{"compound": "monoclinic HfTi2Se6", "space_group": "C2/m", "method": "SevenNet-l3i5 (machine-learned potential)", "G_VRH [GPa]": 14.86, "VRH Young's modulus [GPa]": 40.73, "νH": 0.370, "polycrystalline longitudinal sound velocity [km/s]": 3.575, "polycrystalline transverse sound velocity [km/s]": 1.621, "θD^el [K]": 187.6}
{"compound": "monoclinic Cu2InAlO4", "space_group": "P2/m", "method": "SevenNet-l3i5 (machine-learned potential)", "G_VRH [GPa]": 52.72, "VRH Young's modulus [GPa]": 141.6, "νH": 0.343, "polycrystalline longitudinal sound velocity [km/s]": 6.220, "polycrystalline transverse sound velocity [km/s]": 3.043, "θD^el [K]": 442.8}